Task: estimate the r²SCAN with HSE06 band edges result for interstitial hydrogen in monoclinic Al₂Sr₃P₄ (C2/c, #15).
Answer: (+/-) level relative to the valence band maximum 1.37 eV and (+/-) level's depth below the conduction band minimum 0.60 eV

Task: estimate the r²SCAN+rVV10 with HSE06 band edges result for P on Si's site in Ag2CdSiTeSe3 (Cm) (in the growth that favours it most) (remark: further charges may be stable).
Answer: formation energy in the +1 charge state with the Fermi level at the valence band maximum 0.22 eV, formation energy in the 0 charge state with the Fermi level at the valence band maximum 1.08 eV and formation energy in the -1 charge state with the Fermi level at the valence band maximum 1.92 eV

Task: estimate the r2SCAN meta-GGA result for a neutral indium monovacancy in tetragonal InMg₂AgS₄ (I4̄2m, #121) (In-rich chemical potentials).
Answer: defect formation energy without geometry optimisation 6.08 eV and net moment change 1 μB

Q: What does r²SCAN+rVV10 with HSE06 band edges give for Br on Se's site in Mg2P2Se6 (R-3)?
A: The PL FWHM (300 K, hole capture, initial charge -1) is 0.39 eV.

Task: estimate the r2SCAN meta-GGA result for a complex of a substitutional zinc impurity at the gallium site and a substitutional magnesium impurity at the gallium site in α-GaN.
Answer: binding energy for Mg_Ga′ + Zn_Ga× → (Mg_Ga-Zn_Ga)′ (positive if bound) 0.02 eV and binding energy for Mg_Ga′ + Zn_Ga′ → (Mg_Ga-Zn_Ga)′′ (positive if bound) -0.49 eV

Q: What does r2SCAN meta-GGA give for tetragonal SnSr₂O₄(100) surface (P4₂/ncm, #138) (outermost layer a half-occupied layer of O, subsurface O, from the bulk band edges)?
A: The electron affinity χ is 2.72 eV.

Task: estimate the r²SCAN with HSE06 band edges result for lutetium on the niobium site in scheelite NbLuO₄ (remark: further charges may be stable).
Answer: zero-phonon transition energy for electron capture by the q = -1 defect 4.16 eV, E_rel (e⁻ capture at q = -1) 1.24 eV, average vibrational quantum for electron capture by a centre of charge -1 53 meV, S (Huang–Rhys, lower bound) for e⁻ capture at q = -1 23.6, classical barrier for nonradiative electron capture in the -1 charge state 1.72 eV and E_em (radiative e⁻ capture, initial charge -1) 2.92 eV

Q: What does r²SCAN+rVV10 give for Cd3GeCl8 (R-3m)?
A: The theoretical direct gap E_g^dir is 3.92 eV.

Q: What does r2SCAN meta-GGA give for KScMo2O8 (P-3m1)?
A: The theoretical band-gap energy is 4.11 eV.

Q: What does r2SCAN meta-GGA give for orthorhombic Hf₃CN₂(011) surface (Immm, #71) (outermost layer a half-occupied layer of Hf, subsurface N, Hf and C)?
A: The surface energy σ is 2.71 J/m².

Task: estimate the r²SCAN with HSE06 band edges result for F on S's site in CdGa4As4S (R3m) (in the growth that favours it most).
Answer: formation energy in the +1 charge state with the Fermi level at the valence band maximum 0.24 eV, formation energy in the 0 charge state with the Fermi level at the valence band maximum 1.27 eV and formation energy in the -1 charge state with the Fermi level at the valence band maximum 2.08 eV

Q: What does r²SCAN with HSE06 band edges give for a substitutional iron impurity at the copper site in monoclinic HgCu₂SiTe₂S₂ (C2, #5)?
A: The unpaired electron number in the q = +1 state is 4 and the unpaired electron number in the q = 0 state is 3.